Calculated properties

low-cristobalite SiO$_{2}$(101) carrying 4.9 single (Q³) SiOH groups per 100 Å², reaction O-SnBr3* + H2O → O-SnBr2(OH)* + HBr (co-reactant's ligand exchange; following O-H* + SnBr4 → O-SnBr3* + HBr; the grafted Sn is bonded to one O of the surface), 1.63 nm² cell by r2SCAN+rVV10 -> Sn-O distance at the transition state (a bond that the reaction forms) 1.99 Å, H-O distance at the transition state (a bond that the reaction forms) 1.05 Å, H-Br distance at the transition state (a bond that the reaction forms) 1.75 Å, O-H distance at the transition state (a bond that the reaction breaks, shorter of two) 1.16 Å, O-H distance at the transition state (a bond that the reaction breaks, longer of two) 1.42 Å, Sn-Br distance at the transition state (a bond that the reaction breaks) 4.00 Å